{"compound": "Ru4AuGa5", "space_group": "P4/mmm", "method": "PBEsol", "single-crystal elastic constant C33 [GPa]": 291.0, "single-crystal elastic constant C44 [GPa]": 54.65, "Poisson's ratio (Voigt–Reuss–Hill average)": 0.349, "longitudinal sound velocity v_l (polycrystalline) [km s⁻¹]": 5.048, "transverse wave speed c_T in a polycrystalline solid [km s⁻¹]": 2.433, "Debye temperature from elastic constants [K]": 338.6}
{"compound": "Co2Au2In3Sb3", "space_group": "P3m1", "method": "PBEsol", "single-crystal elastic constant C33 [GPa]": 126.9, "single-crystal elastic constant C44 [GPa]": 32.10, "Poisson's ratio (Voigt–Reuss–Hill average)": 0.373, "longitudinal sound velocity v_l (polycrystalline) [km s⁻¹]": 3.623, "transverse wave speed c_T in a polycrystalline solid [km s⁻¹]": 1.630, "Debye temperature from elastic constants [K]": 199.8}
{"compound": "wurtzite BeTe", "method": "WC", "single-crystal elastic constant C33 [GPa]": 138.4, "single-crystal elastic constant C44 [GPa]": 33.00, "Poisson's ratio (Voigt–Reuss–Hill average)": 0.227, "longitudinal sound velocity v_l (polycrystalline) [km s⁻¹]": 4.712, "transverse wave speed c_T in a polycrystalline solid [km s⁻¹]": 2.799, "Debye temperature from elastic constants [K]": 328.8}
{"compound": "CdZnSr4Ge4O2S12", "space_group": "P-4", "method": "HSE06", "single-crystal elastic constant C33 [GPa]": 79.49, "single-crystal elastic constant C44 [GPa]": 16.34, "Poisson's ratio (Voigt–Reuss–Hill average)": 0.298, "longitudinal sound velocity v_l (polycrystalline) [km s⁻¹]": 4.490, "transverse wave speed c_T in a polycrystalline solid [km s⁻¹]": 2.410, "Debye temperature from elastic constants [K]": 278.4}
{"compound": "LaZrSbO6", "space_group": "P312", "method": "PBEsol", "single-crystal elastic constant C33 [GPa]": 145.1, "single-crystal elastic constant C44 [GPa]": 57.05, "Poisson's ratio (Voigt–Reuss–Hill average)": 0.325, "longitudinal sound velocity v_l (polycrystalline) [km s⁻¹]": 5.983, "transverse wave speed c_T in a polycrystalline solid [km s⁻¹]": 3.047, "Debye temperature from elastic constants [K]": 418.1}
{"compound": "CuTaF6", "space_group": "P42/mcm", "method": "PBEsol", "single-crystal elastic constant C33 [GPa]": 65.84, "single-crystal elastic constant C44 [GPa]": 4.49, "Poisson's ratio (Voigt–Reuss–Hill average)": 0.425, "longitudinal sound velocity v_l (polycrystalline) [km s⁻¹]": 3.192, "transverse wave speed c_T in a polycrystalline solid [km s⁻¹]": 1.154, "Debye temperature from elastic constants [K]": 167.7}
{"compound": "Pt2CoTi2Si4", "space_group": "P-3m1", "method": "PBEsol", "single-crystal elastic constant C33 [GPa]": 248.7, "single-crystal elastic constant C44 [GPa]": 38.44, "Poisson's ratio (Voigt–Reuss–Hill average)": 0.364, "longitudinal sound velocity v_l (polycrystalline) [km s⁻¹]": 5.528, "transverse wave speed c_T in a polycrystalline solid [km s⁻¹]": 2.557, "Debye temperature from elastic constants [K]": 344.7}
{"compound": "Ir3Al3Si", "space_group": "R-3m", "system": "on the lattice of Co3Al3Si", "method": "HSE06", "single-crystal elastic constant C33 [GPa]": 673.0, "single-crystal elastic constant C44 [GPa]": 145.1, "Poisson's ratio (Voigt–Reuss–Hill average)": 0.335, "longitudinal sound velocity v_l (polycrystalline) [km s⁻¹]": 6.968, "transverse wave speed c_T in a polycrystalline solid [km s⁻¹]": 3.469, "Debye temperature from elastic constants [K]": 501.5}
{"compound": "Ga2PbIr2", "space_group": "P63/mmc", "method": "r2SCAN", "single-crystal elastic constant C33 [GPa]": 204.4, "single-crystal elastic constant C44 [GPa]": 64.61, "Poisson's ratio (Voigt–Reuss–Hill average)": 0.370, "longitudinal sound velocity v_l (polycrystalline) [km s⁻¹]": 3.729, "transverse wave speed c_T in a polycrystalline solid [km s⁻¹]": 1.696, "Debye temperature from elastic constants [K]": 214.7}
{"compound": "Tl2Te", "space_group": "P-3m1", "method": "r2SCAN", "single-crystal elastic constant C33 [GPa]": 16.01, "single-crystal elastic constant C44 [GPa]": 16.03, "Poisson's ratio (Voigt–Reuss–Hill average)": 0.266, "longitudinal sound velocity v_l (polycrystalline) [km s⁻¹]": 1.909, "transverse wave speed c_T in a polycrystalline solid [km s⁻¹]": 1.078, "Debye temperature from elastic constants [K]": 107.7}
{"compound": "cristobalite-type GeO2", "space_group": "P41212", "method": "rev-vdW-DF2", "single-crystal elastic constant C33 [GPa]": 43.47, "single-crystal elastic constant C44 [GPa]": 43.53, "Poisson's ratio (Voigt–Reuss–Hill average)": 0.164, "longitudinal sound velocity v_l (polycrystalline) [km s⁻¹]": 3.881, "transverse wave speed c_T in a polycrystalline solid [km s⁻¹]": 2.460, "Debye temperature from elastic constants [K]": 331.1, "lab value": "GeO2 (amorphous): Poisson's ratio = 0.209 (298 K), transverse speed of sound = 2.21 km/s (290 K); GeO2 (rutile, P42/mnm): longitudinal speed of sound = 8.56 km/s (293 K, Hill average of single-crystal elastic constants, ultrasonic pulse); GeO2 (tetragonal, P42/mnm): Debye temperature = 870 K"}
{"compound": "Cs2KSnOF5", "space_group": "I4mm", "method": "r2SCAN", "single-crystal elastic constant C33 [GPa]": 60.88, "single-crystal elastic constant C44 [GPa]": 15.82, "Poisson's ratio (Voigt–Reuss–Hill average)": 0.278, "longitudinal sound velocity v_l (polycrystalline) [km s⁻¹]": 3.650, "transverse wave speed c_T in a polycrystalline solid [km s⁻¹]": 2.026, "Debye temperature from elastic constants [K]": 249.0}
{"compound": "NiCu6Al", "space_group": "P4/mmm", "method": "PBEsol", "single-crystal elastic constant C33 [GPa]": 210.4, "single-crystal elastic constant C44 [GPa]": 99.19, "Poisson's ratio (Voigt–Reuss–Hill average)": 0.333, "longitudinal sound velocity v_l (polycrystalline) [km s⁻¹]": 5.458, "transverse wave speed c_T in a polycrystalline solid [km s⁻¹]": 2.734, "Debye temperature from elastic constants [K]": 404.9}
{"compound": "HfSr2O4", "space_group": "I4/mmm", "system": "at 15 GPa", "method": "r2SCAN", "single-crystal elastic constant C33 [GPa]": 359.3, "single-crystal elastic constant C44 [GPa]": 64.61, "Poisson's ratio (Voigt–Reuss–Hill average)": 0.299, "longitudinal sound velocity v_l (polycrystalline) [km s⁻¹]": 6.713, "transverse wave speed c_T in a polycrystalline solid [km s⁻¹]": 3.593, "Debye temperature from elastic constants [K]": 497.4}
{"compound": "Mg4Pd3Cd", "space_group": "R-3m", "method": "r2SCAN", "single-crystal elastic constant C33 [GPa]": 159.0, "single-crystal elastic constant C44 [GPa]": 28.20, "Poisson's ratio (Voigt–Reuss–Hill average)": 0.342, "longitudinal sound velocity v_l (polycrystalline) [km s⁻¹]": 4.441, "transverse wave speed c_T in a polycrystalline solid [km s⁻¹]": 2.179, "Debye temperature from elastic constants [K]": 284.5}
{"compound": "HfScP", "space_group": "P4/nmm", "method": "r2SCAN", "single-crystal elastic constant C33 [GPa]": 237.1, "single-crystal elastic constant C44 [GPa]": 70.68, "Poisson's ratio (Voigt–Reuss–Hill average)": 0.270, "longitudinal sound velocity v_l (polycrystalline) [km s⁻¹]": 5.195, "transverse wave speed c_T in a polycrystalline solid [km s⁻¹]": 2.916, "Debye temperature from elastic constants [K]": 364.2}